crystal & space group & system & functional & remark & result \\
\hline
C1 Ga1 W2 & R3m, rhombohedral & biaxial ε_∥ = +2.4%, (0001) plane & PET-OMAD-S (machine-learned potential) & - & softest optical mode frequency at q = 0 (negative if unstable) 114.2 cm⁻¹ \\
MgMn2NAs & Cmcm & - & r2SCAN & doubtful: a missing or small moment may come from starting with too little spin, or none & softest optical mode frequency at q = 0 (negative if unstable) 137.8 cm⁻¹ \\
Ca1 Hg1 I2 & R-3m, rhombohedral & +4.5% equibiaxial strain in (11-20), other strain components zero & PBEsol & - & softest optical mode frequency at q = 0 (negative if unstable) 10.07 cm⁻¹; one-third of the trace of the high-frequency dielectric tensor 3.743; long-wavelength index of refraction (isotropic average) 1.935 \\
InAl5N4As2 & R3 & +0.8% biaxial strain in the (0001) plane & r2SCAN & - & softest optical mode frequency at q = 0 (negative if unstable) 98.83 cm⁻¹; one-third of the trace of the high-frequency dielectric tensor 6.346; long-wavelength index of refraction (isotropic average) 2.519 \\
Cl2 O2 S1 & Fdd2, orthorhombic & external pressure of 2 GPa & r²SCAN+D3(BJ) & - & softest optical mode frequency at q = 0 (negative if unstable) -48.23 cm⁻¹ \\
CdHg3ZnSe5 & R3m & - & PBEsol & - & softest optical mode frequency at q = 0 (negative if unstable) 18.47 cm⁻¹; mean κ_lat (T = 300 K) 1.033 W/(m K); basal-plane (⊥ c) lattice thermal conductivity at T = 300 K 1.237 W/(m K); isotopically pure lattice thermal conductivity κ_pure at 300 K, averaged over x, y and z 1.041 W/(m K) \\
Cs1 S2 Y1 & P63/mmc, hexagonal & - & r2SCAN & - & softest optical mode frequency at q = 0 (negative if unstable) 44.84 cm⁻¹; mean κ_lat (T = 300 K) 3.816 W/(m K); basal-plane (⊥ c) lattice thermal conductivity at T = 300 K 4.409 W/(m K); κ_ph ∥ c at 300 K 2.631 W/(m K); isotopically pure lattice thermal conductivity κ_pure at 300 K, averaged over x, y and z 3.825 W/(m K) \\
F2 Hf1 O6 P2 & P-3m1, trigonal & - & SevenNet-l3i5+D3(BJ) (machine-learned potential) & - & softest optical mode frequency at q = 0 (negative if unstable) 45.12 cm⁻¹ \\